DFT results

C [Fd-3m], Mg on C's site next to S on C's site, charge -1, spin 1/2, about Cs symmetry, nucleus: C with 3 C at 1.47 to 1.52 Å and 1 Mg at 1.80 Å, 2.61 Å from the atom with the most spin; DD-PBE0 on HSE06 geometries (remark: this charge is never the stable one; probably depends on the cell's size); A$_{iso}$(¹³C) 23.9 MHz; anisotropic ¹³C HFC A$_{aniso}$ (A∥ = A$_{iso}$ + 2A_aniso) 2.20 MHz; Voronoi atomic spin population ρ 0.027 electrons
4H-SiC [P63mc], As on Si's site next to Mg on Si's site, 4H polytype, charge +1, spin 1, on the hexagonal site of Si and the quasi-cubic site of Si, about Cs symmetry, nucleus: C with 3 Si at 1.85 to 1.86 Å and 1 Mg at 2.13 Å, with the most spin; PBEsol on HSE06 geometries; A$_{iso}$(¹³C) 11.2 MHz; anisotropic ¹³C HFC A$_{aniso}$ (A∥ = A$_{iso}$ + 2A_aniso) 15.6 MHz; Voronoi atomic spin population ρ 0.344 electrons